Simulation summary

Compound	Symmetry	Method	Result
BaMgGa3	I-4m2	HSE06 hybrid DFT	C33 81.23 GPa; C44 46.14 GPa; polycrystalline Poisson's ratio ν (Hill average) 0.189; longitudinal sound velocity vl (polycrystalline) 4.230 km s⁻¹; transverse sound velocity vt of the polycrystalline aggregate 2.621 km s⁻¹; θD from elastic constants 298.7 K
Ti3VC2Sb2	P3m1	DFT (PBEsol)	C33 264.3 GPa; C44 107.8 GPa; polycrystalline Poisson's ratio ν (Hill average) 0.284; longitudinal sound velocity vl (polycrystalline) 6.225 km s⁻¹; transverse sound velocity vt of the polycrystalline aggregate 3.418 km s⁻¹; θD from elastic constants 468.8 K
YZn3Al2	P6/mmm	DFT (PBEsol)	C33 170.0 GPa; C44 42.65 GPa; direction-averaged ωp 5.186 eV; Drude plasma frequency for light polarized in the basal plane 5.085 eV; intraband plasma frequency ωp (E ∥ c) 5.384 eV; directionally averaged resistivity–mean free path product 11.72 10⁻¹⁶ Ω m²
HfTaCu	P4/nmm	HSE06 hybrid DFT	C33 223.0 GPa; C44 70.92 GPa; polycrystalline Poisson's ratio ν (Hill average) 0.308; longitudinal sound velocity vl (polycrystalline) 4.127 km s⁻¹; transverse sound velocity vt of the polycrystalline aggregate 2.173 km s⁻¹; θD from elastic constants 279.0 K